Computed values

| compound | symmetry | case | theory | remark | result |
|---|---|---|---|---|---|
| iridium monosilicide (IrSi) | Pnma, orthorhombic | nitrogen interstitial, most favorable position, N surrounded by 1 Si and 3 Ir atoms, with respect to N in gaseous N₂ | r²SCAN+rVV10 on rescaled r²SCAN geometries | not checked against measurements | solution energy without ZPE correction 1.67 eV; zero-point-corrected dissolution energy (zero-point term from r²SCAN) 1.71 eV |
| densified a-SiO₂ | - | one Xe atom, at the minimum-energy site of one simulation cell, centre 2.95 Å from the closest atom of the guest-free glass, closest contact Xe···O = 3.15 Å | r²SCAN+rVV10 | not checked against measurements; the glass is a bond-switching model | solution energy (relative to the free gas, negative if bound) -0.02 eV; E_sol(with ZPE) − E_sol(without ZPE) 0.01 eV |
| rhenium (Re) | P6₃/mmc, hexagonal | tungsten on a lattice site | r2SCAN meta-GGA | not checked against measurements | solution energy of W relative to bulk W 0.62 eV |
| tantalum mononitride (TaN) | P6̄m2, hexagonal | nickel interstitial | optB86b-vdW on r²SCAN geometries | not checked against measurements | solution energy of Ni relative to bulk Ni 6.35 eV |
| La atom dissolved interstitially in amorphous LaAlO₃ | - | charge +3, Fermi level at the gap centre, ⟨lowest-energy site⟩ averaged over the simulation cells | PBEsol on r²SCAN geometries | not checked against measurements; a learned potential made the glass | solution energy relative to bulk La -3.96 eV; solution energy relative to a free lanthanum atom -8.71 eV |
| scandium trialuminide (Al₃Sc) | Pm3̄m, cubic | titanium at the scandium position | PBEsol on r²SCAN geometries | not checked against measurements | E_sol(Ti), μ_Ti = E_bulk(Ti), μ_Sc = E_bulk(Sc) 0.40 eV |
| BPSG with an atomic ratio B:P:Si = 3:2:14 (modeled as Si₂₈B₆P₄O₇₅) | - | one triplet O2 molecule, min.-energy site, 1 cell, d(center–nearest atom) = 2.84 Å in pristine glass, min. contact d(O···O) = 2.89 Å | rev-vdW-DF2 on r²SCAN+rVV10 geometries | not checked against measurements; the glass is a bond-switching model; the search can miss sites where the gas takes an electron or reacts | solution energy (relative to the free gas, negative if bound) -0.23 eV |
| a-SiOC (9 at.% C, H-free, Si₄₂C₁₀O₆₄ supercell) | - | one NO molecule, at the minimum-energy site of one simulation cell, centre 2.91 Å from the closest atom of the guest-free glass, closest contact N···O = 2.97 Å | r²SCAN+rVV10 | not checked against measurements; the glass is a bond-switching model; the search can miss sites where the gas takes an electron or reacts | solution energy (relative to the free gas, negative if bound) -0.38 eV; E_sol(with ZPE) − E_sol(without ZPE) 0.03 eV |
| ZrN | Fm-3m | interstitial Ag | optB86b-vdW on r²SCAN geometries | not checked against measurements; it pushes an atom of N off its site | solution energy of Ag relative to bulk Ag 10.18 eV |
| extra La atom in fluorosilicate glass (SiOF) with 7% F | - | for q = 0, averaged over cells with only the lowest-energy site of each counted | DD-PBE0 on r²SCAN geometries | not checked against measurements; the glass is a bond-switching model | solution energy relative to a free lanthanum atom -2.94 eV |
| an extra Co atom in amorphous HfSiO4 | - | charge +3, Fermi level at mid-gap, mean over cells' lowest sites | PBEsol on r²SCAN geometries | not checked against measurements; a learned potential made the glass; an electronic state is unsure | solution energy relative to bulk Co 3.90 eV; solution energy relative to a free cobalt atom -1.92 eV |
| extra indium atom in organosilicate glass (SiCOH) in which every Si bears one methyl group | - | charge +1, Fermi level at the gap centre, ⟨lowest-energy site⟩ averaged over the simulation cells | HSE06 on r²SCAN geometries | not checked against measurements; the glass is a bond-switching model | solution energy relative to a free indium atom -1.16 eV |
| titanium (Ti) | P6₃/mmc, hexagonal | fluorine interstitial, lowest-energy site, F coordinated by 6 Ti, relative to gas-phase F₂ | r²SCAN+rVV10 on rescaled r²SCAN geometries | not checked against measurements | solution energy without ZPE correction -4.07 eV; zero-point-corrected dissolution energy (zero-point term from r²SCAN) -4.04 eV |
| organosilicate glass (SiCOH) with two methyl groups to three Si (modelled as Si27C18O45H54) | - | one N2 molecule, at one cell's lowest site, centred 3.1 Å from the nearest atom of the undisturbed glass, closest contact N to H 2.91 Å | rev-vdW-DF2 on r²SCAN+rVV10 geometries | not checked against measurements; the glass is a bond-switching model | solution energy (relative to the free gas, negative if bound) -0.20 eV |
| tantalum monocarbide (TaC) | Fm3̄m, cubic | bound B–vacancy pair, with the vacancy on the Ta site,, B uptake from B₂H₆ with H₂ evolution, at a site bordered by 3 C, counting the cost of creating the vacancy by moving one Ta to its elemental phase | r²SCAN+rVV10 on rescaled r²SCAN geometries | not checked against measurements | solution energy without ZPE correction 4.30 eV; zero-point-corrected dissolution energy (zero-point term from r²SCAN) 3.97 eV |
| ditantalum nitride (Ta₂N) | P3̄1m, trigonal | ruthenium at the tantalum position, element-rich limits at μi = μi(pure element) or where a vacancy formation energy reaches zero, other compounds neglected | RPBE on r²SCAN geometries | not checked against measurements | dissolution energy of Ru from bulk Ru (Ta-rich) 2.07 eV; dissolution energy of Ru from bulk Ru (N-rich) 0.90 eV |